First-principles data

Formula  System  Functional  Remark  s-orbital spin population in the atom's PAW sphere [electrons]  l = 1 projected spin population in the atom's PAW augmentation sphere [electrons]
low-density a-InGaZnO4 (ρ = 5.53 g/cm³)  O atom (neighbours Ga at 1.86 Å (which has 3 O), Zn at 2.04 Å (5 O), Zn at 2.05 Å (4 O), Zn at 2.06 Å (5 O); 2.8 Å from the defect) at an O vacancy (charge +1; the missing O was bonded to 2 In and 1 Ga; nearest metals Ga at 1.8 Å, In at 2.4 Å, In at 3.0 Å, Zn at 3.1 Å and In at 3.4 Å)  LAK on r2SCAN geometries  a learned potential made the glass; it may ionize in a larger cell; this form is never the stable one in HSE06  0.009  0.069